Computed values

DFT-r2SCAN gives Ca3MgAg2 [P4/mmm] an E_f of -0.21 eV/atom.

DFT-HSE06 gives rhombohedral AgGaTe₂ [R3m] an E_f of -0.29 eV/atom. Experiment gives AgGaTe2 (I-42d) a formation enthalpy of -0.3633 eV/atom.

DFT-HSE06 predicts that orthorhombic Rb₂LiBi [Cmcm] has an E_f of -0.48 eV/atom.

r2SCAN+SOC predicts that trigonal Hg₂MgSSe₂ [P3m1] has an E_f of -0.69 eV/atom.